compound & space group & case & method & remark & result \\
\hline
α-MgH2 & P42/mnm & (100) surface, 9.0 Å film & r²SCAN+D3(BJ) & - & E$_{vac}$ − E$_{CBM}$ 2.4 eV \\
Ge$_2$BiSb$_3$Te$_4$Se$_4$ & Cm & - & PW91 & doubtful: it includes the strain energy of another functional's geometry & excess enthalpy over a mechanical mixture of Cm Ge$_2$BiSb$_3$Te$_8$ and Cm Ge$_2$BiSb$_3$Se$_8$ 24.98 meV atom⁻¹ \\
Hg$_6$ZnMgSeSTe$_6$ & R3m & - & PBEsol & - & excess enthalpy over a mechanical mixture of R3m Zn$_2$Hg$_6$SeSTe$_6$ and R3m Mg$_2$Hg$_6$SeSTe$_6$ 5.666 meV atom⁻¹ \\
Ga$_2$NP & P3m1 & -2% biaxial strain in the (0001) plane & PBE & - & average DOS within approximately ±0.4 eV of the Fermi level 0.083 states/eV per atom \\
TiHfGeSi$_3$ & C2 & - & LDA & - & cell parameter a 4.910 Å; unit-cell edge length b 8.408 Å; unit cell dimension c 4.987 Å; density ρ 7.094 g cm⁻³; average distance from each atom to its closest neighbor 2.579 Å; lattice angle β of the conventional cell 119.4 ° \\
HfMnO$_3$ & R3c & - & PBE & - & highest spin magnetic moment among all atomic sites 4.636 μ_B \\
LiInO & P4/mmm & - & PBEsol & doubtful: it includes the strain energy of another functional's geometry & ΔH$_f$ -1.2 eV atom⁻¹ \\
(1 0 1) tetragonal indium(II) telluride surface & I4/mcm & film thickness 11.1 Å & PBE & - & ionization energy 4.6 eV \\
O3-NaRhO2 & R-3m & Ru substituting for Rh, under +0.75% of biaxial strain in the (0001) plane, 1 in 7 & PBEsol & doubtful & substitution energy E$_{sub}$ 0.4 eV \\
BP & Imm2 & As substituting for P, under -1.2% of biaxial strain in the (110) plane, 1 in 16 & PBEsol & - & cell parameter a 3.159 Å; unit-cell edge length b 3.223 Å; unit cell dimension c 4.467 Å; ⟨d$_{NN}$⟩ (dopant site, 4-fold coordination) 2.024 Å; atomic volume change ΔΩ/Ω$_0$ 0.462 % \\
In$_2$Cu$_2$AuNi & P3m1 & - & PBEsol & - & ΔH$_f$ -0.1 eV atom⁻¹ \\
MgHg4Te5 & I-4m2 & (100) surface, 6.9 Å film & PBE & doubtful: it includes the strain energy of another functional's geometry & specific surface energy 0.2 J/m2 \\
(1 0 0) NiPd$_2$IrGe$_2$ surface & P4/nmm & film thickness 7.4 Å & r2SCAN & - & E$_{vac}$ − E$_F$ 4.8 eV \\
(1 1 0) Sn$_2$In$_3$ surface & C2/m & film thickness 9.2 Å & PBE & - & average distance from each atom to its closest neighbor 3.088 Å; vertical distance between the film's topmost and bottommost nuclei 7.871 Å; minimum distance between any two atoms 2.900 Å \\
A15 AlV$_3$ & - & $\mathrm{Si_{Al}}$ defect, sublattice concentration 1/8 & r²SCAN+rVV10 & doubtful: it includes the strain energy of another functional's geometry & substitution energy E$_{sub}$ -1.3 eV \\
GaAlAs2 & Pmc21 & (010) surface, 13.8 Å film & PBEsol+D3(BJ) & - & E$_{vac}$ − E$_{CBM}$ 3.9 eV \\